{"formula": "Hf2ZnAl", "sg": "Amm2", "xc": "MACE-MPA-0 (machine-learned potential)", "shear modulus (Hill average) [GPa]": 63.01, "Young's modulus (Hill average) [GPa]": 159.4, "energy relative to the Pmmm structure [meV/atom]": -38.13, "Poisson's ratio (Hill average)": 0.265, "longitudinal speed of sound in a polycrystal [km/s]": 4.419, "transverse speed of sound in a polycrystal [km/s]": 2.498}
{"formula": "VRh", "sg": "P4/mmm", "case": "+1% uniaxial strain along [100]", "xc": "HISS", "theoretical band gap [eV]": 0.00}